DFT results

Formula, Space group, Theory, Remark, Incompressibility [GPa]
NiPd3Ag, C2/c, PBEsol, doubtful: it relaxed to a cell whose proportions differ from the given one's by over 8%, 182
ordered Sc0.5In0.5N, I41/amd, r2SCAN, -, 197
MoPdSe4, P21/c, PBEsol, -, 117
TiNb2C2, Immm, PET-MAD-S 1.6 (machine-learned potential), -, 195
Y3As2, R-3m, PBEsol, -, 59
SnHgNa2SeS3, P1, r2SCAN, -, 29
CuMnCa3O5, Imm2, PBEsol, -, 120
Hf3Ag2AuZn6, Immm, r2SCAN, -, 124
Li3NaH4Se4, C2, PBEsol, -, 16
La2Ba2O2Se2S, C2/m, SevenNet-0 (machine-learned potential), -, 35
ordered Zr0.25Hf0.75N, I4/mmm, PBEsol, -, 281
NaCdGaTe3, Cm, r2SCAN, doubtful: the cell is unstable against strain in DFT, 30
GaTl3P4, Pm, SevenNet-0 (machine-learned potential), -, 56
Cd7MgSSe7, P3m1, PET-OMAD-S+D3(BJ) (machine-learned potential), -, 56
Pb2Y5O12, C2/m, MACE-MPA-0 (machine-learned potential), -, 132
SrMgAg2Ga2, P-3m1, PBEsol, -, 58
VNbMoP3, R3, PBEsol, -, 206
SnCu2Ni, P4/mmm, r2SCAN, -, 147
In2S2Se, I41md, PBEsol, -, 18
OsNbP, F-43m, HSE12, -, 246
Ir2VW, P4/mmm, PBEsol, -, 327
Pb7Pd5, I4mm, SevenNet-l3i5 (machine-learned potential), -, 74
GaIn5AsPSb4, Cm, PET-MAD-S 1.6 (machine-learned potential), -, 48
InNaH4, Cmcm, PBEsol, -, 14
GaInZnTe2S2, P1, MACE-MPA-0 (machine-learned potential), -, 35
CdVAlO4, Imma, CHGNet 0.3.0 (machine-learned potential), -, 139
RhInSn, Ima2, PBEsol, -, 117
LaCu4In, F-43m, PBEsol, -, 107
InAgMgTe3, Cm, PET-OMat-S (machine-learned potential), -, 33
AlGa3Sb3N, Pmm2, PBEsol, -, 62
NbZrHfN2, R3m, PET-OMAD-S (machine-learned potential), -, 212
Ag3Cd2Sr, P6/mmm, PBEsol, -, 68